First-principles data

crystal, system, theory, remark, result
aqueous cleavage of the Si-O bond of Si(C(CH3)3)(CH3)2-OSiH3 (a cluster model of a silylated oxide or low-k film) by HF with H3O⁺, "direct reaction with 1 M pre-associated etchant without forming an adduct, 3 extra explicit solvent waters", ωB97M-V/SMD//B3LYP-D4, this method missed its lab check, gas-phase electronic contribution to the activation free energy at 25 °C -25.5 kJ mol⁻¹; contribution of implicit solvation to the free energy of activation at 25 °C 58.2 kJ mol⁻¹; zero-point energy contribution to the Gibbs free energy of activation at 25 °C 10.4 kJ mol⁻¹; thermal enthalpy contribution to the Gibbs free energy of activation at 25 °C 0.3 kJ mol⁻¹; −TΔS contribution to ΔG‡ at 25 °C 55.9 kJ mol⁻¹
"aqueous oxidation of the Si-Ge bond of Si(OH)-Ge at a corner of a ten-atom cage cut from silicon and capped with H, as on a (111) face, with Si elsewhere (a cluster model of SiGe) by H2O2", "3 extra explicit H2O, [etchant] = 1 M, multistep oxidation pathway", ωB97M-V/SMD//B3LYP-D4, this method missed its lab check; ωB97M-V's barriers for Ge and SiGe are far above those from measured etch rates, gas-phase electronic contribution to the activation free energy at 25 °C -11.5 kJ mol⁻¹; contribution of implicit solvation to the free energy of activation at 25 °C 49.9 kJ mol⁻¹; zero-point energy contribution to the Gibbs free energy of activation at 25 °C -0.8 kJ mol⁻¹; thermal enthalpy contribution to the Gibbs free energy of activation at 25 °C 0.9 kJ mol⁻¹; −TΔS contribution to ΔG‡ at 25 °C 53.9 kJ mol⁻¹
the aqueous cleavage of the Si-N bond of Si(NH2)(OH)2-N(SiH3)2 (a cluster model of silicon nitride) by HF with H3PO4, "3 further explicit waters, etchant at 1 mol/L, its parts already together, associative path", ωB97M-V/SMD//B3LYP-D4, "this method missed its lab check; probably overstates the barrier, as another protonated group would leave first; ωB97M-V's Si-N barriers are far below those from measured etch rates", gas-phase electronic contribution to the activation free energy at 25 °C 129.9 kJ mol⁻¹; contribution of implicit solvation to the free energy of activation at 25 °C -110.4 kJ mol⁻¹; zero-point energy contribution to the Gibbs free energy of activation at 25 °C 3.0 kJ mol⁻¹; thermal enthalpy contribution to the Gibbs free energy of activation at 25 °C -3.7 kJ mol⁻¹; −TΔS contribution to ΔG‡ at 25 °C 9.0 kJ mol⁻¹
the aqueous cleavage of the Si-Si bond of Si(SiH3)F2-SiH3 (a cluster model of silicon) by water, "4 further explicit waters, in pure water, associative path", ωB97M-V/SMD//B3LYP-D4, this method missed its lab check, gas-phase electronic contribution to the activation free energy at 25 °C 44.9 kJ mol⁻¹; contribution of implicit solvation to the free energy of activation at 25 °C -26.7 kJ mol⁻¹; zero-point energy contribution to the Gibbs free energy of activation at 25 °C 4.0 kJ mol⁻¹; thermal enthalpy contribution to the Gibbs free energy of activation at 25 °C -2.6 kJ mol⁻¹; −TΔS contribution to ΔG‡ at 25 °C 54.4 kJ mol⁻¹
aqueous cleavage of the Si-H bond of SiH2(NH2)-H (a cluster model of hydrogen-rich nitride or polysilazane) by F⁻, "microsolvated by 3 extra waters, 1 mol/L etchant, associative route", ωB97M-V/SMD//B3LYP-D4, this method missed its lab check, gas-phase electronic contribution to the activation free energy at 25 °C -20.1 kJ mol⁻¹; contribution of implicit solvation to the free energy of activation at 25 °C 10.7 kJ mol⁻¹; zero-point energy contribution to the Gibbs free energy of activation at 25 °C 18.1 kJ mol⁻¹; thermal enthalpy contribution to the Gibbs free energy of activation at 25 °C -7.0 kJ mol⁻¹; −TΔS contribution to ΔG‡ at 25 °C 62.7 kJ mol⁻¹
aqueous-phase B–N bond cleavage of B(NH2)2–NHB(NH2)2 by HF assisted by H3O⁺ (cluster model of boron nitride), "microsolvated by 3 additional H2O, c(preassociated etchant) = 1 mol/L, associative path", ωB97M-V/SMD//B3LYP-D4, "this method missed its lab check; probably overstates the barrier, as another protonated group would leave first", gas-phase electronic contribution to the activation free energy at 25 °C 95.5 kJ mol⁻¹; contribution of implicit solvation to the free energy of activation at 25 °C -4.1 kJ mol⁻¹; zero-point energy contribution to the Gibbs free energy of activation at 25 °C -12.3 kJ mol⁻¹; thermal enthalpy contribution to the Gibbs free energy of activation at 25 °C 3.0 kJ mol⁻¹; −TΔS contribution to ΔG‡ at 25 °C -6.9 kJ mol⁻¹
reaction in which H3PO4 cleaves the B–O bond of the borosilicate glass model fragment B(OH)2-OSi(OH)3 in an aqueous medium, "microsolvated by 6 extra waters, 1 mol/L etchant, associative route", ωB97M-V/SMD//B3LYP-D4, this method missed its lab check, gas-phase electronic contribution to the activation free energy at 25 °C -64.2 kJ mol⁻¹; contribution of implicit solvation to the free energy of activation at 25 °C 43.3 kJ mol⁻¹; zero-point energy contribution to the Gibbs free energy of activation at 25 °C 13.0 kJ mol⁻¹; thermal enthalpy contribution to the Gibbs free energy of activation at 25 °C -3.7 kJ mol⁻¹; −TΔS contribution to ΔG‡ at 25 °C 65.9 kJ mol⁻¹
Ge-Ge bond oxidation of GeH(OH)2-GeH3 (germanium cluster model) by H2O2 with F⁻ in aqueous solution, "multi-step oxidation pathway, 3 extra explicit waters, 1 mol L⁻¹ pre-associated etchant", ωB97M-V/SMD//B3LYP-D4, this method missed its lab check; ωB97M-V's barriers for Ge and SiGe are far above those from measured etch rates, gas-phase electronic contribution to the activation free energy at 25 °C -13.4 kJ mol⁻¹; contribution of implicit solvation to the free energy of activation at 25 °C 89.2 kJ mol⁻¹; zero-point energy contribution to the Gibbs free energy of activation at 25 °C -1.4 kJ mol⁻¹; thermal enthalpy contribution to the Gibbs free energy of activation at 25 °C -0.6 kJ mol⁻¹; −TΔS contribution to ΔG‡ at 25 °C 54.6 kJ mol⁻¹
aqueous Si–N bond cleavage in Si(NHSiH3)(OH)2-NHSiH3 (Si3N4 cluster model) by H2O with the assistance of H3PO4, "microsolvated by 3 extra waters, 1 mol/L etchant, associative route", ωB97M-V/SMD//B3LYP-D4, this method missed its lab check; another of the molecules may react from a side branch more easily; ωB97M-V's Si-N barriers are far below those from measured etch rates, gas-phase electronic contribution to the activation free energy at 25 °C -39.1 kJ mol⁻¹; contribution of implicit solvation to the free energy of activation at 25 °C 9.7 kJ mol⁻¹; zero-point energy contribution to the Gibbs free energy of activation at 25 °C 18.7 kJ mol⁻¹; thermal enthalpy contribution to the Gibbs free energy of activation at 25 °C -4.2 kJ mol⁻¹; −TΔS contribution to ΔG‡ at 25 °C 65.8 kJ mol⁻¹
hydrolytic cleavage of the silicon–germanium bond of the SiGe model compound SiH(GeH3)(OH)-GeH3 by H3O⁺ in aqueous acid, "3 extra explicit H2O, [etchant] = 1 M, direct route, no adduct", ωB97M-V/SMD//B3LYP-D4, "this method missed its lab check; probably too high, as the hydronium must stay beside the bond; ωB97M-V's barriers for Ge and SiGe are far above those from measured etch rates", gas-phase electronic contribution to the activation free energy at 25 °C 257.5 kJ mol⁻¹; contribution of implicit solvation to the free energy of activation at 25 °C -193.8 kJ mol⁻¹; zero-point energy contribution to the Gibbs free energy of activation at 25 °C 10.1 kJ mol⁻¹; thermal enthalpy contribution to the Gibbs free energy of activation at 25 °C -6.8 kJ mol⁻¹; −TΔS contribution to ΔG‡ at 25 °C 66.9 kJ mol⁻¹
oxidation of the Ge-H bond in the SiGe cluster model Ge(GeH3)(SiH3)2-H by aqueous peracetic acid, "one-step oxidation, [etchant] = 1 M, 3 extra explicit H2O", ωB97M-V/SMD//B3LYP-D4, "this method missed its lab check; B3LYP-D4 and ωB97M-V disagree, so the saddle may be misplaced; probably too high, as this functional overestimates saddles with a long O-O bond; ωB97M-V's barriers for Ge and SiGe are far above those from measured etch rates", gas-phase electronic contribution to the activation free energy at 25 °C 95.5 kJ mol⁻¹; contribution of implicit solvation to the free energy of activation at 25 °C -20.1 kJ mol⁻¹; zero-point energy contribution to the Gibbs free energy of activation at 25 °C -5.3 kJ mol⁻¹; thermal enthalpy contribution to the Gibbs free energy of activation at 25 °C 3.8 kJ mol⁻¹; −TΔS contribution to ΔG‡ at 25 °C 45.6 kJ mol⁻¹
aqueous acid hydrolysis with H3O⁺ of the Hf–O bond of Hf(OH)3–OSi(OH)3 (cluster model of Hf silicate), "3 more waters included explicitly, 1 mol dm⁻³ etchant, proceeds by hydrolysis", ωB97M-V/SMD//B3LYP-D4, "this method missed its lab check; the metal has fewer neighbors than in many solids, so may react far more easily than its film; the metal may hold too few waters; ωB97M-V's barriers on metals are below measured ones; forms with a further bridge, which can be much lower, were left out", gas-phase electronic contribution to the activation free energy at 25 °C 52.6 kJ mol⁻¹; contribution of implicit solvation to the free energy of activation at 25 °C -9.0 kJ mol⁻¹; zero-point energy contribution to the Gibbs free energy of activation at 25 °C 3.7 kJ mol⁻¹; thermal enthalpy contribution to the Gibbs free energy of activation at 25 °C -5.1 kJ mol⁻¹; −TΔS contribution to ΔG‡ at 25 °C 11.7 kJ mol⁻¹
the aqueous cleavage of the Si-N bond of Si(CH3)(OH)2-NHSiH3 (a cluster model of SiCN) by H2F3⁻, "3 further explicit waters, etchant at 1 mol/L, associative path", ωB97M-V/SMD//B3LYP-D4, this method missed its lab check; ωB97M-V's Si-N barriers are far below those from measured etch rates, gas-phase electronic contribution to the activation free energy at 25 °C -48.7 kJ mol⁻¹; contribution of implicit solvation to the free energy of activation at 25 °C 23.1 kJ mol⁻¹; zero-point energy contribution to the Gibbs free energy of activation at 25 °C 18.8 kJ mol⁻¹; thermal enthalpy contribution to the Gibbs free energy of activation at 25 °C -1.1 kJ mol⁻¹; −TΔS contribution to ΔG‡ at 25 °C 59.8 kJ mol⁻¹
aqueous-phase scission of the tantalum–oxygen bond in TaO(OH)2-OTaO(OH)2 (a molecular model for Ta2O5) by the OH⁻ ion, "microsolvated with 1 extra H2O, 1 mol·L⁻¹ etchant, hydrolysis mechanism", ωB97M-V/SMD//B3LYP-D4, "this method missed its lab check; the metal has fewer neighbors than in many solids, so may react far more easily than its film; the metal may hold too few waters; with so few waters the barrier may be far off; ωB97M-V's barriers on metals are below measured ones; forms with a further bridge, which can be much lower, were left out", gas-phase electronic contribution to the activation free energy at 25 °C 52.0 kJ mol⁻¹; contribution of implicit solvation to the free energy of activation at 25 °C -5.8 kJ mol⁻¹; zero-point energy contribution to the Gibbs free energy of activation at 25 °C 0.7 kJ mol⁻¹; thermal enthalpy contribution to the Gibbs free energy of activation at 25 °C -2.9 kJ mol⁻¹; −TΔS contribution to ΔG‡ at 25 °C 4.1 kJ mol⁻¹
rupture of the silicon–carbon bond of the low-k organosilicate model compound Si(OH)3-CH3 by HF in an aqueous medium, "microsolvated by 4 extra waters, 1 mol/L etchant, associative route", ωB97M-V/SMD//B3LYP-D4, this method missed its lab check, gas-phase electronic contribution to the activation free energy at 25 °C 98.1 kJ mol⁻¹; contribution of implicit solvation to the free energy of activation at 25 °C 7.5 kJ mol⁻¹; zero-point energy contribution to the Gibbs free energy of activation at 25 °C 6.7 kJ mol⁻¹; thermal enthalpy contribution to the Gibbs free energy of activation at 25 °C -2.5 kJ mol⁻¹; −TΔS contribution to ΔG‡ at 25 °C 57.8 kJ mol⁻¹
"aqueous cleavage of the Si-O bond of Si-OH at a corner of the cage Si4O6, whose other corners bear H (a cluster model of SiO2) by acid hydrolysis with H3O⁺", "microsolvated by 3 extra waters, 1 mol/L etchant, associative route", ωB97M-V/SMD//B3LYP-D4, "this method missed its lab check; probably too high, as the hydronium must stay beside the bond", gas-phase electronic contribution to the activation free energy at 25 °C 24.0 kJ mol⁻¹; contribution of implicit solvation to the free energy of activation at 25 °C -12.0 kJ mol⁻¹; zero-point energy contribution to the Gibbs free energy of activation at 25 °C 4.8 kJ mol⁻¹; thermal enthalpy contribution to the Gibbs free energy of activation at 25 °C -3.6 kJ mol⁻¹; −TΔS contribution to ΔG‡ at 25 °C 61.3 kJ mol⁻¹
H3PO4-mediated Si–O bond scission in the SiO2 model cluster Si(OH)2F-OSiH3 in water, "microsolvated by 2 extra waters, 1 mol/L etchant, associative route", ωB97M-V/SMD//B3LYP-D4, this method missed its lab check, gas-phase electronic contribution to the activation free energy at 25 °C -69.9 kJ mol⁻¹; contribution of implicit solvation to the free energy of activation at 25 °C 61.7 kJ mol⁻¹; zero-point energy contribution to the Gibbs free energy of activation at 25 °C 4.6 kJ mol⁻¹; thermal enthalpy contribution to the Gibbs free energy of activation at 25 °C -4.9 kJ mol⁻¹; −TΔS contribution to ΔG‡ at 25 °C 64.0 kJ mol⁻¹
H3PO4-mediated Al–N bond scission in the AlN model cluster AlF2(H2O)-NHAl(OH)2(H2O) in water, "3 additional explicit water molecules, 1 M etchant, pathway in which the metal first binds the incoming group", ωB97M-V/SMD//B3LYP-D4, "this method missed its lab check; rough, as its top isn't a saddle; the metal has fewer neighbors than in many solids, so may react far more easily than its film; the metal may hold too few waters; ωB97M-V's barriers on metals are below measured ones; forms with a further bridge, which can be much lower, were left out", gas-phase electronic contribution to the activation free energy at 25 °C 85.4 kJ mol⁻¹; contribution of implicit solvation to the free energy of activation at 25 °C -9.4 kJ mol⁻¹; zero-point energy contribution to the Gibbs free energy of activation at 25 °C -14.1 kJ mol⁻¹; thermal enthalpy contribution to the Gibbs free energy of activation at 25 °C 3.6 kJ mol⁻¹; −TΔS contribution to ΔG‡ at 25 °C -9.7 kJ mol⁻¹
aqueous-phase scission of the germanium–selenium bond in GeH2(OH)-SeGeH3 (a molecular model for GeSe) by the OH⁻ ion, "3 extra explicit H2O, [etchant] = 1 M, direct route, no adduct", ωB97M-V/SMD//B3LYP-D4, this method missed its lab check, gas-phase electronic contribution to the activation free energy at 25 °C -97.0 kJ mol⁻¹; contribution of implicit solvation to the free energy of activation at 25 °C 73.8 kJ mol⁻¹; zero-point energy contribution to the Gibbs free energy of activation at 25 °C 6.5 kJ mol⁻¹; thermal enthalpy contribution to the Gibbs free energy of activation at 25 °C -3.7 kJ mol⁻¹; −TΔS contribution to ΔG‡ at 25 °C 61.8 kJ mol⁻¹
aqueous cleavage of the Si-O bond of SiH(SiH3)2-OH (a cluster model of silicon) by F⁻, "microsolvated by 3 extra waters, 1 mol/L etchant, associative route", ωB97M-V/SMD//B3LYP-D4, "this method missed its lab check; rough, as its top isn't a saddle", gas-phase electronic contribution to the activation free energy at 25 °C -10.2 kJ mol⁻¹; contribution of implicit solvation to the free energy of activation at 25 °C 33.9 kJ mol⁻¹; zero-point energy contribution to the Gibbs free energy of activation at 25 °C 7.3 kJ mol⁻¹; thermal enthalpy contribution to the Gibbs free energy of activation at 25 °C -2.5 kJ mol⁻¹
the aqueous cleavage of the Si-N bond of SiF3-N(SiH3)2 (a cluster model of silicon nitride) by F⁻, "no further explicit waters, etchant at 1 mol/L, associative path", ωB97M-V/SMD//B3LYP-D4, "this method missed its lab check; rough, as its top isn't a saddle; with so few waters the barrier may be far off; ωB97M-V's Si-N barriers are far below those from measured etch rates", gas-phase electronic contribution to the activation free energy at 25 °C 180.6 kJ mol⁻¹; contribution of implicit solvation to the free energy of activation at 25 °C 0.3 kJ mol⁻¹; zero-point energy contribution to the Gibbs free energy of activation at 25 °C -8.1 kJ mol⁻¹; thermal enthalpy contribution to the Gibbs free energy of activation at 25 °C 4.5 kJ mol⁻¹; −TΔS contribution to ΔG‡ at 25 °C -12.1 kJ mol⁻¹
the aqueous cleavage of the W-O bond of WO2(OH)-OWO2OH (a cluster model of WO3) by OH⁻, "1 further explicit water, etchant at 1 mol/L, hydrolysis", ωB97M-V/SMD//B3LYP-D4, "this method missed its lab check; the metal has fewer neighbors than in many solids, so may react far more easily than its film; the metal may hold too few waters; with so few waters the barrier may be far off; ωB97M-V's barriers on metals are below measured ones; forms with a further bridge, which can be much lower, were left out", gas-phase electronic contribution to the activation free energy at 25 °C -21.7 kJ mol⁻¹; contribution of implicit solvation to the free energy of activation at 25 °C 60.4 kJ mol⁻¹; zero-point energy contribution to the Gibbs free energy of activation at 25 °C -8.2 kJ mol⁻¹; thermal enthalpy contribution to the Gibbs free energy of activation at 25 °C -2.6 kJ mol⁻¹; −TΔS contribution to ΔG‡ at 25 °C 3.2 kJ mol⁻¹
the aqueous cleavage of the Ti-N bond of Ti(OH)3-NHTi(OH)3 (a cluster model of the oxidised surface of a nitride of Ti) by NH2OH (by its O), "3 further explicit waters, etchant at 1 mol/L, a path on which the metal first binds the new group", ωB97M-V/SMD//B3LYP-D4, "this method missed its lab check; rough, as its top isn't a saddle; the metal has fewer neighbors than in many solids, so may react far more easily than its film; the metal may hold too few waters; ωB97M-V's barriers on metals are below measured ones; forms with a further bridge, which can be much lower, were left out", gas-phase electronic contribution to the activation free energy at 25 °C 59.4 kJ mol⁻¹; contribution of implicit solvation to the free energy of activation at 25 °C -34.7 kJ mol⁻¹; zero-point energy contribution to the Gibbs free energy of activation at 25 °C -7.4 kJ mol⁻¹; thermal enthalpy contribution to the Gibbs free energy of activation at 25 °C -1.4 kJ mol⁻¹; −TΔS contribution to ΔG‡ at 25 °C 2.6 kJ mol⁻¹
aqueous-phase scission of the titanium–oxygen bond in Ti(OH)3-OTi(OH)3 (a molecular model for TiO2) by the HF2⁻ ion, "4 additional explicit water molecules, 1 M etchant, pathway in which the metal first binds the incoming group", ωB97M-V/SMD//B3LYP-D4, "this method missed its lab check; the metal has fewer neighbors than in many solids, so may react far more easily than its film; the metal may hold too few waters; ωB97M-V's barriers on metals are below measured ones; forms with a further bridge, which can be much lower, were left out", gas-phase electronic contribution to the activation free energy at 25 °C 164.9 kJ mol⁻¹; contribution of implicit solvation to the free energy of activation at 25 °C -124.9 kJ mol⁻¹; zero-point energy contribution to the Gibbs free energy of activation at 25 °C -3.2 kJ mol⁻¹; thermal enthalpy contribution to the Gibbs free energy of activation at 25 °C -3.1 kJ mol⁻¹; −TΔS contribution to ΔG‡ at 25 °C 7.3 kJ mol⁻¹
the aqueous cleavage of the Si-C bond of Si(OH)3-CH3 (a cluster model of a low-k organosilicate) by HF2⁻, "1 further explicit water, etchant at 1 mol/L, associative path", ωB97M-V/SMD//B3LYP-D4, "this method missed its lab check; B3LYP-D4 and ωB97M-V disagree, so the saddle may be misplaced; with so few waters the barrier may be far off", gas-phase electronic contribution to the activation free energy at 25 °C 33.9 kJ mol⁻¹; contribution of implicit solvation to the free energy of activation at 25 °C 59.2 kJ mol⁻¹; zero-point energy contribution to the Gibbs free energy of activation at 25 °C 4.2 kJ mol⁻¹; thermal enthalpy contribution to the Gibbs free energy of activation at 25 °C -0.6 kJ mol⁻¹; −TΔS contribution to ΔG‡ at 25 °C 50.8 kJ mol⁻¹
aqueous Si(SiH3)2F-SiH3 + H2O reaction assisted by NH3 (Si–Si cleavage in a cluster model of silicon), "microsolvated by 3 extra waters, 1 mol/L etchant, associative route", ωB97M-V/SMD//B3LYP-D4, this method missed its lab check, gas-phase electronic contribution to the activation free energy at 25 °C 25.1 kJ mol⁻¹; contribution of implicit solvation to the free energy of activation at 25 °C -46.3 kJ mol⁻¹; zero-point energy contribution to the Gibbs free energy of activation at 25 °C 9.1 kJ mol⁻¹; thermal enthalpy contribution to the Gibbs free energy of activation at 25 °C -1.8 kJ mol⁻¹; −TΔS contribution to ΔG‡ at 25 °C 59.7 kJ mol⁻¹
Si–Si bond scission in SiH2F-SiH3 (Si cluster model) by aqueous F⁻ in the presence of NH4⁺, "microsolvated by 3 additional H2O, c(preassociated etchant) = 1 mol/L, associative path", ωB97M-V/SMD//B3LYP-D4, this method missed its lab check, gas-phase electronic contribution to the activation free energy at 25 °C 135.6 kJ mol⁻¹; contribution of implicit solvation to the free energy of activation at 25 °C -58.7 kJ mol⁻¹; zero-point energy contribution to the Gibbs free energy of activation at 25 °C -8.4 kJ mol⁻¹; thermal enthalpy contribution to the Gibbs free energy of activation at 25 °C 1.8 kJ mol⁻¹; −TΔS contribution to ΔG‡ at 25 °C -6.2 kJ mol⁻¹
the aqueous cleavage of the Si-H bond of Si(SiH3)2(OH)-H (a cluster model of silicon) by HF with H3O⁺, "3 further explicit waters, etchant at 1 mol/L, its parts already together, associative path", ωB97M-V/SMD//B3LYP-D4, this method missed its lab check, gas-phase electronic contribution to the activation free energy at 25 °C -11.4 kJ mol⁻¹; contribution of implicit solvation to the free energy of activation at 25 °C 32.7 kJ mol⁻¹; zero-point energy contribution to the Gibbs free energy of activation at 25 °C -2.4 kJ mol⁻¹; thermal enthalpy contribution to the Gibbs free energy of activation at 25 °C 3.3 kJ mol⁻¹; −TΔS contribution to ΔG‡ at 25 °C 45.1 kJ mol⁻¹
aqueous cleavage of the Si-O bond of Si(OH)3-OB(OH)2 (a cluster model of borosilicate glass) by HO2⁻ (keeping its O-O bond), "microsolvated by 3 extra waters, 1 mol/L etchant, associative route", ωB97M-V/SMD//B3LYP-D4, this method missed its lab check, gas-phase electronic contribution to the activation free energy at 25 °C 55.2 kJ mol⁻¹; contribution of implicit solvation to the free energy of activation at 25 °C -1.5 kJ mol⁻¹; zero-point energy contribution to the Gibbs free energy of activation at 25 °C -3.2 kJ mol⁻¹; thermal enthalpy contribution to the Gibbs free energy of activation at 25 °C -1.1 kJ mol⁻¹; −TΔS contribution to ΔG‡ at 25 °C 1.9 kJ mol⁻¹
aqueous cleavage of the Si-N bond of SiCl(OH)2-NHSiH3 (a cluster model of nitride with leftover Cl) by two HF, "microsolvated by 3 additional H2O, c(preassociated etchant) = 1 mol/L, associative path", ωB97M-V/SMD//B3LYP-D4, this method missed its lab check; ωB97M-V's Si-N barriers are far below those from measured etch rates, gas-phase electronic contribution to the activation free energy at 25 °C 13.4 kJ mol⁻¹; contribution of implicit solvation to the free energy of activation at 25 °C -35.9 kJ mol⁻¹; zero-point energy contribution to the Gibbs free energy of activation at 25 °C 11.3 kJ mol⁻¹; thermal enthalpy contribution to the Gibbs free energy of activation at 25 °C -3.4 kJ mol⁻¹; −TΔS contribution to ΔG‡ at 25 °C 62.7 kJ mol⁻¹
reaction of H2O2 with Al(OH)F(H2O)–OAl(OH)2(H2O) (model compound for Al2O3) in water that cleaves the Al–O linkage but not the reagent's O–O bond, "3 additional explicit water molecules, 1 M etchant, pathway in which the metal first binds the incoming group", ωB97M-V/SMD//B3LYP-D4, "this method missed its lab check; the metal has fewer neighbors than in many solids, so may react far more easily than its film; the metal may hold too few waters; ωB97M-V's barriers on metals are below measured ones; forms with a further bridge, which can be much lower, were left out", gas-phase electronic contribution to the activation free energy at 25 °C 69.1 kJ mol⁻¹; contribution of implicit solvation to the free energy of activation at 25 °C -17.4 kJ mol⁻¹; zero-point energy contribution to the Gibbs free energy of activation at 25 °C -4.1 kJ mol⁻¹; thermal enthalpy contribution to the Gibbs free energy of activation at 25 °C -3.3 kJ mol⁻¹; −TΔS contribution to ΔG‡ at 25 °C 6.4 kJ mol⁻¹
"aqueous scission of the Si-C bond in Si(OH)F2-CH2SiH3, modelling SiC or SiCO, by a pair of HF molecules", "microsolvated by 3 additional H2O, c(preassociated etchant) = 1 mol/L, associative path", ωB97M-V/SMD//B3LYP-D4, "this method missed its lab check; B3LYP-D4 and ωB97M-V disagree, so the saddle may be misplaced", gas-phase electronic contribution to the activation free energy at 25 °C 96.0 kJ mol⁻¹; contribution of implicit solvation to the free energy of activation at 25 °C -25.4 kJ mol⁻¹; zero-point energy contribution to the Gibbs free energy of activation at 25 °C 6.7 kJ mol⁻¹; thermal enthalpy contribution to the Gibbs free energy of activation at 25 °C 0.3 kJ mol⁻¹; −TΔS contribution to ΔG‡ at 25 °C 55.2 kJ mol⁻¹